Relaxed structures from a DFT study of HF adsorbed on Si-terminated tetragonal WSi2(112) precovered with 14.5 F per nm²

They can include metastable forms and reference structures, such as a clean host or a free molecule. Learned potentials proposed many of the starting structures, and made any amorphous part.

A slab (F19HSi60W24), relaxed in rev-vdW-DF2 with the first 48 atoms held:
104
Lattice="12.8777 0 0 -3.2607 9.6582 0 0 0 25" pbc="T T F"
Si 3.079 3.092 6
Si 9.518 3.092 6
Si -0.154 6.311 6
Si 6.285 6.311 6
Si 3.051 9.531 6
Si 9.49 9.531 6
Si 5.51 2.3 6.67
Si 11.949 2.3 6.67
Si 2.276 5.519 6.67
Si 8.715 5.519 6.67
Si -0.957 8.739 6.67
Si 5.482 8.739 6.67
W 1.479 1.485 7.322
W 7.918 1.485 7.322
W 4.685 4.705 7.322
W 11.124 4.705 7.322
W 1.451 7.924 7.322
W 7.89 7.924 7.322
Si 3.887 0.671 7.973
Si 10.326 0.671 7.973
Si 0.654 3.89 7.973
Si 7.093 3.89 7.973
Si 3.86 7.109 7.973
Si 10.299 7.109 7.973
Si 3.085 3.098 8.643
Si 9.524 3.098 8.643
Si -0.148 6.317 8.643
Si 6.29 6.317 8.643
Si 3.057 9.537 8.643
Si 9.496 9.537 8.643
W 5.493 2.283 9.294
W 11.932 2.283 9.294
W 2.26 5.503 9.294
W 8.699 5.503 9.294
W -0.973 8.722 9.294
W 5.465 8.722 9.294
Si 1.462 1.468 9.946
Si 7.901 1.468 9.946
Si 4.668 4.688 9.946
Si 11.107 4.688 9.946
Si 1.435 7.907 9.946
Si 7.874 7.907 9.946
Si 3.893 0.676 10.616
Si 10.332 0.676 10.616
Si 0.66 3.896 10.616
Si 7.099 3.896 10.616
Si 3.866 7.115 10.616
Si 10.304 7.115 10.616
W 3.062 3.078 11.197
W 9.506 3.061 11.223
W 6.267 6.297 11.248
W 3.041 9.535 11.233
W 9.481 9.515 11.246
W -0.175 6.314 11.296
Si 11.974 2.234 12.03
Si 5.502 2.287 11.985
Si 2.271 5.519 11.963
Si 8.664 5.483 11.989
Si 5.443 8.705 11.998
Si -1.029 8.746 12.057
Si 1.512 1.515 12.539
Si 7.836 7.915 12.518
Si 1.463 7.977 12.547
Si 7.892 1.507 12.658
Si 4.623 4.625 12.711
Si 11.01 4.589 12.657
W 3.837 7.135 13.12
W 3.963 0.712 13.197
W 10.34 0.694 13.203
W 7.129 3.924 13.221
W 0.757 3.957 13.235
W 10.269 7.17 13.256
Si 3.099 2.986 13.735
Si 9.496 3.081 13.806
Si -0.433 6.035 13.806
Si 3.104 9.465 13.797
Si 6.02 6.18 13.856
Si 8.744 8.878 14.479
F 2.669 0.004 15.045
Si 8.6 0.131 14.971
F 2.71 6.55 15.021
Si 11.55 1.757 15.072
F -0.278 3.074 15.052
F 9.33 6.055 15.073
Si -1.303 8.164 15.142
Si 2.101 4.999 15.229
F 6.024 2.828 15.282
F 0.203 7.387 15.338
F 0.064 0.708 15.382
Si 4.982 1.547 15.429
Si 8.121 4.93 15.389
F 8.273 8.354 15.927
F 5.389 8.501 15.937
F 8.301 1.302 16.038
F 3.434 4.46 15.963
F 5.752 0.489 16.379
F 7.136 5.763 16.352
F 3.87 2.014 16.483
F 8.838 3.982 16.461
F -1.41 5.281 16.45
F 11.035 1.894 16.567
F 1.177 5.133 16.561
F -1.822 8.17 16.64
H -0.532 5.154 16.781

A slab (F19HSi60W24), relaxed in rev-vdW-DF2 with the first 48 atoms held:
104
Lattice="12.8777 0 0 -3.2607 9.6582 0 0 0 25" pbc="T T F"
Si 3.079 3.092 6
Si 9.518 3.092 6
Si -0.154 6.311 6
Si 6.285 6.311 6
Si 3.051 9.531 6
Si 9.49 9.531 6
Si 5.51 2.3 6.67
Si 11.949 2.3 6.67
Si 2.276 5.519 6.67
Si 8.715 5.519 6.67
Si -0.957 8.739 6.67
Si 5.482 8.739 6.67
W 1.479 1.485 7.322
W 7.918 1.485 7.322
W 4.685 4.705 7.322
W 11.124 4.705 7.322
W 1.451 7.924 7.322
W 7.89 7.924 7.322
Si 3.887 0.671 7.973
Si 10.326 0.671 7.973
Si 0.654 3.89 7.973
Si 7.093 3.89 7.973
Si 3.86 7.109 7.973
Si 10.299 7.109 7.973
Si 3.085 3.098 8.643
Si 9.524 3.098 8.643
Si -0.148 6.317 8.643
Si 6.29 6.317 8.643
Si 3.057 9.537 8.643
Si 9.496 9.537 8.643
W 5.493 2.283 9.294
W 11.932 2.283 9.294
W 2.26 5.503 9.294
W 8.699 5.503 9.294
W -0.973 8.722 9.294
W 5.465 8.722 9.294
Si 1.462 1.468 9.946
Si 7.901 1.468 9.946
Si 4.668 4.688 9.946
Si 11.107 4.688 9.946
Si 1.435 7.907 9.946
Si 7.874 7.907 9.946
Si 3.893 0.676 10.616
Si 10.332 0.676 10.616
Si 0.66 3.896 10.616
Si 7.099 3.896 10.616
Si 3.866 7.115 10.616
Si 10.304 7.115 10.616
W 3.064 3.085 11.229
W 6.272 6.297 11.229
W 9.496 3.075 11.255
W -0.15 6.309 11.252
W 3.026 9.505 11.269
W 9.479 9.543 11.282
Si 2.272 5.457 11.906
Si 5.429 2.287 11.957
Si 11.892 2.309 12.028
Si 8.678 5.468 12.048
Si 5.471 8.656 12.02
Si -0.982 8.722 12.098
Si 7.853 1.428 12.524
Si 4.701 4.724 12.467
Si 11.162 4.707 12.538
Si 7.843 7.908 12.482
Si 1.51 1.498 12.554
Si 1.406 7.916 12.698
W 10.324 0.743 13.223
W 0.747 3.926 13.179
W 3.852 7.065 13.208
W 10.289 7.122 13.152
W 3.932 0.725 13.25
W 7.066 3.918 13.261
Si 9.246 9.228 13.847
Si 3 9.476 13.833
Si -0.378 6.189 13.879
Si 8.718 2.369 14.462
Si 2.582 2.573 14.46
Si 5.667 5.598 14.543
Si 2.177 5.668 14.486
Si 5.453 2.437 14.615
F -0.403 3.181 15.039
F 9.274 6.39 15.007
Si 11.612 1.764 15.111
F 3.96 3.485 15.145
Si 8.484 4.904 15.084
Si 5.057 8.096 15.077
F 6.088 9.415 15.05
F 0.118 0.741 15.34
F 9.928 4.078 15.319
F 6.571 7.124 15.251
Si 0.249 9.353 15.592
F -1.215 8.724 15.842
F 1.967 2.359 15.94
F 8.456 1.986 16
F 1.207 8.081 15.951
F 5.813 2.097 16.136
F 5.235 5.292 16.068
F 2.125 5.521 16.105
F 11.116 1.767 16.615
F 7.953 5 16.579
F -0.57 5.604 16.64
F 4.584 8.175 16.588
F 3.753 0.613 16.876
H 0.336 5.651 16.896

A slab (F19HSi60W24), relaxed in rev-vdW-DF2 with the first 48 atoms held:
104
Lattice="12.8777 0 0 -3.2607 9.6582 0 0 0 25" pbc="T T F"
Si 3.079 3.092 6
Si 9.518 3.092 6
Si -0.154 6.311 6
Si 6.285 6.311 6
Si 3.051 9.531 6
Si 9.49 9.531 6
Si 5.51 2.3 6.67
Si 11.949 2.3 6.67
Si 2.276 5.519 6.67
Si 8.715 5.519 6.67
Si -0.957 8.739 6.67
Si 5.482 8.739 6.67
W 1.479 1.485 7.322
W 7.918 1.485 7.322
W 4.685 4.705 7.322
W 11.124 4.705 7.322
W 1.451 7.924 7.322
W 7.89 7.924 7.322
Si 3.887 0.671 7.973
Si 10.326 0.671 7.973
Si 0.654 3.89 7.973
Si 7.093 3.89 7.973
Si 3.86 7.109 7.973
Si 10.299 7.109 7.973
Si 3.085 3.098 8.643
Si 9.524 3.098 8.643
Si -0.148 6.317 8.643
Si 6.29 6.317 8.643
Si 3.057 9.537 8.643
Si 9.496 9.537 8.643
W 5.493 2.283 9.294
W 11.932 2.283 9.294
W 2.26 5.503 9.294
W 8.699 5.503 9.294
W -0.973 8.722 9.294
W 5.465 8.722 9.294
Si 1.462 1.468 9.946
Si 7.901 1.468 9.946
Si 4.668 4.688 9.946
Si 11.107 4.688 9.946
Si 1.435 7.907 9.946
Si 7.874 7.907 9.946
Si 3.893 0.676 10.616
Si 10.332 0.676 10.616
Si 0.66 3.896 10.616
Si 7.099 3.896 10.616
Si 3.866 7.115 10.616
Si 10.304 7.115 10.616
W 3.064 3.076 11.199
W 9.505 3.062 11.219
W 6.269 6.295 11.248
W 3.042 9.536 11.231
W 9.482 9.514 11.246
W -0.177 6.321 11.292
Si 11.974 2.229 12.031
Si 5.5 2.292 11.986
Si 2.269 5.511 11.966
Si 8.665 5.484 11.987
Si 5.443 8.699 12.001
Si -1.026 8.758 12.058
Si 1.517 1.522 12.544
Si 7.838 7.913 12.522
Si 1.467 7.985 12.543
Si 7.891 1.505 12.652
Si 4.622 4.618 12.734
Si 11.009 4.593 12.653
W 3.834 7.123 13.123
W 3.965 0.727 13.207
W 10.335 0.69 13.198
W 7.137 3.924 13.223
W 0.739 3.952 13.228
W 10.275 7.172 13.249
Si 3.089 3.017 13.758
Si 9.5 3.074 13.793
Si -0.412 6.054 13.782
Si 3.107 9.45 13.792
Si 6.03 6.183 13.858
Si 8.754 8.883 14.477
Si 8.605 0.12 14.968
F -0.341 3.089 15.038
F 2.736 6.471 15
F 2.642 0.042 15.088
Si 11.531 1.752 15.075
F 9.389 6.042 15.091
Si -1.286 8.182 15.103
F 0.254 7.446 15.219
F 0.051 0.685 15.344
F 6.069 2.816 15.276
Si 1.978 4.991 15.304
Si 5.034 1.529 15.416
Si 8.166 4.92 15.386
F 8.284 8.34 15.919
F 5.396 8.496 15.94
F 8.305 1.298 16.028
F 3.233 4.39 16.12
F 5.794 0.444 16.349
F 8.922 3.98 16.445
F 7.186 5.733 16.369
F 0.962 5.301 16.495
F 11.023 1.855 16.571
F 4.01 2.02 16.573
F -1.766 8.046 16.609
H 2.35 2.24 17.122
F 1.421 2.378 17.051

A slab (F19HSi60W24), relaxed in rev-vdW-DF2 with the first 48 atoms held:
104
Lattice="12.8777 0 0 -3.2607 9.6582 0 0 0 25" pbc="T T F"
Si 3.079 3.092 6
Si 9.518 3.092 6
Si -0.154 6.311 6
Si 6.285 6.311 6
Si 3.051 9.531 6
Si 9.49 9.531 6
Si 5.51 2.3 6.67
Si 11.949 2.3 6.67
Si 2.276 5.519 6.67
Si 8.715 5.519 6.67
Si -0.957 8.739 6.67
Si 5.482 8.739 6.67
W 1.479 1.485 7.322
W 7.918 1.485 7.322
W 4.685 4.705 7.322
W 11.124 4.705 7.322
W 1.451 7.924 7.322
W 7.89 7.924 7.322
Si 3.887 0.671 7.973
Si 10.326 0.671 7.973
Si 0.654 3.89 7.973
Si 7.093 3.89 7.973
Si 3.86 7.109 7.973
Si 10.299 7.109 7.973
Si 3.085 3.098 8.643
Si 9.524 3.098 8.643
Si -0.148 6.317 8.643
Si 6.29 6.317 8.643
Si 3.057 9.537 8.643
Si 9.496 9.537 8.643
W 5.493 2.283 9.294
W 11.932 2.283 9.294
W 2.26 5.503 9.294
W 8.699 5.503 9.294
W -0.973 8.722 9.294
W 5.465 8.722 9.294
Si 1.462 1.468 9.946
Si 7.901 1.468 9.946
Si 4.668 4.688 9.946
Si 11.107 4.688 9.946
Si 1.435 7.907 9.946
Si 7.874 7.907 9.946
Si 3.893 0.676 10.616
Si 10.332 0.676 10.616
Si 0.66 3.896 10.616
Si 7.099 3.896 10.616
Si 3.866 7.115 10.616
Si 10.304 7.115 10.616
W 9.497 3.06 11.227
W 6.271 6.3 11.231
W 3.034 9.532 11.245
W 9.478 9.506 11.244
W 3.075 3.093 11.287
W -0.172 6.308 11.312
Si 11.931 2.231 12.005
Si 5.501 2.281 12.015
Si 2.263 5.522 11.984
Si 8.66 5.484 11.984
Si 5.444 8.703 11.991
Si -1.018 8.714 12.055
Si 1.428 1.427 12.489
Si 4.72 4.702 12.529
Si 7.828 7.907 12.518
Si 1.468 7.965 12.563
Si 7.895 1.507 12.655
Si 10.991 4.597 12.655
W 3.852 7.128 13.123
W 3.956 0.706 13.222
W 10.332 0.682 13.207
W 0.717 3.943 13.218
W 7.135 3.927 13.225
W 10.261 7.162 13.26
Si 2.835 2.777 13.797
Si 9.508 3.073 13.808
Si -0.447 6.029 13.827
Si 3.115 9.453 13.807
Si 6.032 6.178 13.861
Si 8.728 8.866 14.482
Si 8.597 0.149 14.985
F -0.299 3.066 15.029
Si 11.545 1.742 15.066
Si 2.09 4.996 15.055
F 9.298 6.068 15.083
F 2.789 6.512 15.066
F -0.521 9.558 15.114
F 3.588 4.226 15.214
Si -1.329 8.111 15.163
F 6.017 2.812 15.288
F 0.16 7.221 15.344
F 0.061 0.703 15.394
Si 8.123 4.9 15.386
Si 4.988 1.528 15.451
F 8.262 8.348 15.936
F 8.295 1.337 16.04
F 5.383 8.533 15.97
F 5.74 0.47 16.41
F 7.126 5.647 16.405
F 3.89 2.045 16.507
F 8.983 4.06 16.492
F 1.528 4.887 16.532
F 11.026 1.904 16.561
F -1.385 5.125 16.619
F -1.832 8.087 16.663
H 10.675 4.696 16.819

A slab (F19HSi60W24), relaxed in rev-vdW-DF2 with the first 48 atoms held:
104
Lattice="12.8777 0 0 -3.2607 9.6582 0 0 0 25" pbc="T T F"
Si 3.079 3.092 6
Si 9.518 3.092 6
Si -0.154 6.311 6
Si 6.285 6.311 6
Si 3.051 9.531 6
Si 9.49 9.531 6
Si 5.51 2.3 6.67
Si 11.949 2.3 6.67
Si 2.276 5.519 6.67
Si 8.715 5.519 6.67
Si -0.957 8.739 6.67
Si 5.482 8.739 6.67
W 1.479 1.485 7.322
W 7.918 1.485 7.322
W 4.685 4.705 7.322
W 11.124 4.705 7.322
W 1.451 7.924 7.322
W 7.89 7.924 7.322
Si 3.887 0.671 7.973
Si 10.326 0.671 7.973
Si 0.654 3.89 7.973
Si 7.093 3.89 7.973
Si 3.86 7.109 7.973
Si 10.299 7.109 7.973
Si 3.085 3.098 8.643
Si 9.524 3.098 8.643
Si -0.148 6.317 8.643
Si 6.29 6.317 8.643
Si 3.057 9.537 8.643
Si 9.496 9.537 8.643
W 5.493 2.283 9.294
W 11.932 2.283 9.294
W 2.26 5.503 9.294
W 8.699 5.503 9.294
W -0.973 8.722 9.294
W 5.465 8.722 9.294
Si 1.462 1.468 9.946
Si 7.901 1.468 9.946
Si 4.668 4.688 9.946
Si 11.107 4.688 9.946
Si 1.435 7.907 9.946
Si 7.874 7.907 9.946
Si 3.893 0.676 10.616
Si 10.332 0.676 10.616
Si 0.66 3.896 10.616
Si 7.099 3.896 10.616
Si 3.866 7.115 10.616
Si 10.304 7.115 10.616
W 3.057 3.072 11.198
W -0.186 6.296 11.187
W 3.031 9.528 11.246
W 9.521 3.099 11.307
W 6.276 6.293 11.289
W 9.495 9.52 11.295
Si 2.247 5.524 11.936
Si 5.474 2.278 11.983
Si 11.947 2.29 12.03
Si 8.7 5.489 12.034
Si -0.957 8.722 12.005
Si 5.43 8.689 12.02
Si 1.53 1.51 12.539
Si 11.187 4.737 12.546
Si 7.822 7.878 12.526
Si 7.82 1.47 12.602
Si 4.559 4.581 12.688
Si 1.386 7.895 12.731
W 3.805 7.11 13.118
W 3.961 0.702 13.22
W 10.338 0.71 13.194
W 7.117 3.939 13.235
W 0.736 3.951 13.188
W 10.373 7.148 13.219
Si -0.118 6.267 13.736
Si 3.051 2.977 13.769
Si 3.134 9.444 13.82
Si 9.293 2.905 13.89
Si 5.884 6.107 13.878
Si 9.203 9.219 13.854
Si 8.615 0.182 14.982
F -0.297 3.074 15.038
F 0.238 0.727 15.102
Si 11.585 1.731 15.075
F 9.595 5.988 15.083
F 2.727 6.494 15.064
F -0.513 9.487 15.133
F 6.053 2.851 15.228
F 10.154 3.534 15.185
Si 8.078 5.281 15.196
Si 2.019 4.984 15.28
Si 5.053 1.535 15.409
Si -1.361 8.064 15.357
F 7.352 6.723 15.575
F 8.364 1.426 16.004
F 3.328 4.382 16.027
F 5.409 8.611 16.017
F -0.249 7.283 16.224
F 5.874 0.507 16.356
F 1.025 5.109 16.51
F -2.418 8.359 16.524
F 11.263 1.575 16.615
F 4.032 2.01 16.574
F 8.08 4.562 16.611
H 2.377 2.125 17.133
F 1.442 2.218 17.077

A slab (F18Si60W24), relaxed in rev-vdW-DF2 with the first 48 atoms held:
102
Lattice="12.8777 0 0 -3.2607 9.6582 0 0 0 25" pbc="T T F"
Si 3.079 3.092 6
Si 9.518 3.092 6
Si -0.154 6.311 6
Si 6.285 6.311 6
Si 3.051 9.531 6
Si 9.49 9.531 6
Si 5.51 2.3 6.67
Si 11.949 2.3 6.67
Si 2.276 5.519 6.67
Si 8.715 5.519 6.67
Si -0.957 8.739 6.67
Si 5.482 8.739 6.67
W 1.479 1.485 7.322
W 7.918 1.485 7.322
W 4.685 4.705 7.322
W 11.124 4.705 7.322
W 1.451 7.924 7.322
W 7.89 7.924 7.322
Si 3.887 0.671 7.973
Si 10.326 0.671 7.973
Si 0.654 3.89 7.973
Si 7.093 3.89 7.973
Si 3.86 7.109 7.973
Si 10.299 7.109 7.973
Si 3.085 3.098 8.643
Si 9.524 3.098 8.643
Si -0.148 6.317 8.643
Si 6.29 6.317 8.643
Si 3.057 9.537 8.643
Si 9.496 9.537 8.643
W 5.493 2.283 9.294
W 11.932 2.283 9.294
W 2.26 5.503 9.294
W 8.699 5.503 9.294
W -0.973 8.722 9.294
W 5.465 8.722 9.294
Si 1.462 1.468 9.946
Si 7.901 1.468 9.946
Si 4.668 4.688 9.946
Si 11.107 4.688 9.946
Si 1.435 7.907 9.946
Si 7.874 7.907 9.946
Si 3.893 0.676 10.616
Si 10.332 0.676 10.616
Si 0.66 3.896 10.616
Si 7.099 3.896 10.616
Si 3.866 7.115 10.616
Si 10.304 7.115 10.616
W 3.064 3.085 11.228
W 6.272 6.297 11.229
W 9.496 3.075 11.255
W -0.149 6.309 11.258
W 3.027 9.506 11.268
W 9.479 9.543 11.282
Si 2.275 5.455 11.912
Si 5.429 2.288 11.958
Si 11.893 2.308 12.029
Si 8.677 5.468 12.047
Si 5.47 8.655 12.02
Si -0.983 8.724 12.098
Si 7.852 1.427 12.52
Si 4.702 4.724 12.468
Si 11.159 4.704 12.537
Si 7.843 7.909 12.481
Si 1.511 1.498 12.554
Si 1.411 7.917 12.691
W 3.932 0.724 13.248
W 10.324 0.744 13.223
W 0.75 3.923 13.18
W 3.853 7.065 13.208
W 10.287 7.124 13.153
W 7.067 3.918 13.262
Si 9.245 9.231 13.846
Si 2.996 9.473 13.833
Si -0.37 6.187 13.862
Si 8.709 2.361 14.461
Si 2.58 2.567 14.465
Si 5.669 5.599 14.545
Si 2.186 5.662 14.508
Si 5.448 2.44 14.617
F 9.263 6.398 15.006
F 6.089 9.413 15.049
Si 11.61 1.767 15.113
F -0.408 3.19 15.054
F 3.966 3.478 15.148
Si 8.487 4.902 15.085
Si 5.055 8.096 15.079
F 0.116 0.742 15.338
F 9.94 4.1 15.329
F 6.57 7.122 15.251
Si 0.252 9.343 15.588
F -1.215 8.715 15.841
F 1.971 2.342 15.942
F 1.204 8.066 15.929
F 8.458 1.988 16.003
F 5.817 2.091 16.133
F 5.238 5.289 16.068
F 2.155 5.489 16.101
F 11.112 1.762 16.616
F 7.952 4.998 16.579
F 4.585 8.178 16.589
F 3.761 0.598 16.872
